First-principles data

compound  space group  functional  bulk modulus K [GPa]
Ti6C  P-31m  MACE-MPA-0 (machine-learned potential)  133